Within DFT (LDA), cubic perovskite CaMoO3 (space group Pm-3m) (remark: doubtful) is found to have a density of states within about 0.2 eV of the Fermi level of 0.340 states/eV per atom. K2ZrMoO6 (space group P4/mmm) (external pressure of 2 GPa) was studied in DFT-PBE, where its density of states within about 0.2 eV of the Fermi level equals 0.113 states/eV per atom. Within MACE-MPA-0 (machine-learned potential), LiCu7O4 (space group C2/m) is found to have a lowest optical phonon at the zone centre (negative if imaginary) of 47.87 cm⁻¹. Within PBE+D3(BJ), 1T-platinum diselenide (space group P-3m1) (-1% equibiaxial strain in (0001)) is found to have a lowest optical phonon at the zone centre (negative if imaginary) of 163.0 cm⁻¹. Ta4Cr2N3 (space group C2/m) was studied in DFT (LDA), where its net moment equals 0.11 μB per atom. manganese gallium nitride (Mn3GaN) (space group Pm-3m) (FM spin arrangement) was studied in hybrid DFT (HSE06), where its net moment equals 1.84 μB per atom. Li2MnCoP2 (space group P-4m2) (+1% biaxial strain in the (001) plane) was studied in MACE-MPA-0 (machine-learned potential), where its volume equals 13.5 Å³ per atom. In2Au3Sn2 (space group C2/m) (keeping the In2Cu3Sn2 lattice) was studied in AM05 (remark: doubtful), where its density of states within about 0.2 eV of the Fermi level equals 0.313 states/eV per atom. BiMn2SbO6 (space group R3) was studied in DFT-PBE, where its net moment equals 0.80 μB per atom. Within DFT (r2SCAN), ordered Sn0.125Si0.875 (space group Amm2) (+2% equibiaxial strain in (001)) (remark: without LO-TO splitting) is found to have a top optical phonon of 480 cm⁻¹. In the lab, RbBr (Fm-3m) shows a band gap of 7.7 eV (single crystal). rock-salt rubidium bromide (space group Fm-3m) was studied in DFT (r2SCAN), where its theoretical smallest direct gap equals 4.887 eV. ScZnInO4 (space group R3m) (+1% biaxial strain in the (0001) plane) was studied in DFT-PBEsol, where its energy relative to the unstrained cell equals 2.293 meV/atom and its mean in-plane stress, positive in tension equals 3.058 GPa. Li4CaCdGe2 (space group R-3m) was studied in SevenNet-0 (machine-learned potential), where its volume equals 17.9 Å³ per atom. Within DFT-PBEsol, Ruddlesden-Popper Sr2MoO4 (external pressure of 4 GPa) is found to have a volume of 13.5 Å³ per atom. Within HSEsol, ZrSnTe (space group P4/nmm) is found to have a theoretical band gap of 0.00 eV. Within DFT-PBEsol, AuPAsCl (space group R3m) is found to have a density of states within about 0.2 eV of the Fermi level of 0.471 states/eV per atom and a mean Fermi velocity of 5.525 10⁵ m/s. TiAl3O6 (space group R3) was studied in vdW-DF-cx, where its density of states within about 0.2 eV of the Fermi level equals 0.467 states/eV per atom, its spin polarisation near the Fermi level equals 100 % and its largest spin moment on one atom equals 0.853 μB. HfCrN2 (space group P-6m2) was studied in DFT-PBEsol, where its mean Fermi velocity equals 1.609 10⁵ m/s. Sm2Fe15In2 (space group R-3m) was studied in DFT-PBE, where its lattice constant a equals 8.726 Å and its lattice constant c equals 12.56 Å. CuZnO2 (space group P4mm) was studied in DFT (LDA), where its volume equals 11.1 Å³ per atom. GaAlAsSb (space group Pmm2) ([100] axis strained uniaxially by +2%) was studied in DFT-PBE, where its volume equals 27.1 Å³ per atom. Sc4InAlN6 (space group C2/m) (+2% uniaxial strain along [001]) was studied in PBE0, where its theoretical band gap equals 2.70 eV. Within DFT (r2SCAN), GeSi2 (space group P3m1) is found to have a density of 3.408 g/cm³, a mean distance to the nearest neighbour of 2.380 Å, a lattice constant a of 3.880 Å, a lattice constant c of 19.25 Å and a mean distance from the Ge site to its 4 nearest neighbours of 2.406 Å. Cs2FeGaS4 (space group C2) (-1.5% equibiaxial strain in (001)) was studied in DFT (r2SCAN), where its net moment equals 0.00 μB per atom.